| Compound | Method | Remark | Vibrational specific heat (harmonic, T = 100 K) [J/(g K)] | Vibrational specific heat (harmonic, T = 150 K) [J/(g K)] | Vibrational specific heat (harmonic, T = 200 K) [J/(g K)] | Vibrational specific heat (harmonic, T = 250 K) [J/(g K)] | Vibrational specific heat (harmonic, T = 300 K) [J/(g K)] | Vibrational specific heat (harmonic, T = 400 K) [J/(g K)] |
|---|---|---|---|---|---|---|---|---|
| amorphous Co62B23Zr9Mo6 | DFT (r2SCAN) | a learned potential made the glass | 0.212 | 0.296 | 0.348 | 0.381 | 0.403 | 0.429 |